According to PBEsol, fcc niobium dihydride has an elastic constant C44 of 87.71 GPa, a Poisson's ratio (Hill average) of 0.316, a longitudinal speed of sound in a polycrystal of 6.625 km/s, a transverse speed of sound in a polycrystal of 3.434 km/s and an elastic Debye temperature of 580.3 K. Measurements on CdS (wurtzite, P63mc) find a bulk modulus of 62.6 GPa. At the PBEsol level, zinc blende cadmium sulphide shows a bulk modulus of 62 GPa.